Simulation summary

1. Sc6AlN7 (#148): GGA-PBEsol V/N 10.8 Å^3/atom
2. D022 NbAl3 (I4/mmm): optB88-vdW V/N 16.1 Å^3/atom
3. TaRhNi2 (I4/mmm): GGA-PBEsol V/N 12.7 Å^3/atom
4. MgZnSe2 (P-4m2), at 6 GPa: LAK V/N 23.0 Å^3/atom
5. RbCa2O6At (#148): GGA-PBEsol V/N 16.6 Å^3/atom
6. Zr6ScGa2N3 (C2/m): r²SCAN V/N 16.7 Å^3/atom
7. YSc2GaN (#123): AM05 V/N 17.8 Å^3/atom
8. AgSnBi (#216): LDA V/N 25.8 Å^3/atom
9. La2RuLi3 (#166): LDA V/N 19.7 Å^3/atom
10. AgCuF6 (#149): GGA-PBEsol V/N 12.0 Å^3/atom
11. CdSnTe2 (#166): GGA-PBEsol V/N 28.9 Å^3/atom
12. GeSi2 (#164): WC V/N 21.0 Å^3/atom